| Formula | Symmetry | Functional | Computed VBM–CBM gap [eV] | lab value |
|---|---|---|---|---|
| antifluorite Mg2Ge | Fm-3m | HSE06 | 0.5 | band gap 0.54 eV (antifluorite, 298 K, indirect) |